C5H5Br2N (Pca21), at 6 GPa
functional: GW (G₀W₀@r²SCAN)
theoretical band gap E_g: 4.2 eV